First-principles data

Formula & Space group & Functional & Crystal density [g/cc] & Energy above the convex hull of competing phases [meV/atom] \\
\hline
MgMn2SeF4 & P-4m2 & r2SCAN+U & 3.62 & 63 \\